Formula & Symmetry & Method & Volume [A^3/atom] \\
\hline
Ba2GdNpO6 & Fm-3m & r2SCAN meta-GGA & 16.9 \\
Sm3Co2Ge3 & Cmcm & r2SCAN meta-GGA & 20.1 \\
NiInZrS3 & P2_1/m & r2SCAN meta-GGA & 21.4 \\
TiFe2Ir & P4/mmm & r2SCAN meta-GGA & 13.4 \\
WMn2Ni9 & P4/mmm & r2SCAN meta-GGA & 11.4 \\
Ag5Al & Pmmn & r2SCAN meta-GGA & 16.9 \\
Pb2ScNbO6 & P2_1/c & r2SCAN meta-GGA & 13.3 \\
MgGaAl & Pnma & r2SCAN meta-GGA & 18.3 \\
Ti3CSe3 & P21/m & r2SCAN meta-GGA & 17.1 \\
GdHPo & P-6m2 & r2SCAN meta-GGA & 21.4 \\
EuTmCuS3 & Cmcm & r2SCAN meta-GGA & 20.7 \\
SmPtSn & P-62m & r2SCAN meta-GGA & 22.4 \\